Simulation summary

gas-phase reaction ZnBr2 → ZnBr + Br | PBE0-D3(BJ) | Zn-Br distance to the leaving ligand in the reactant 2.203 Å | total Wiberg-Mayer bond order to the leaving ligand 0.55 | relaxed force constant of the bond that breaks 229 N/m | Bader charge on the leaving ligand in the reactant -0.49 e | electronic dissociation energy to unrelaxed fragments 386 kJ/mol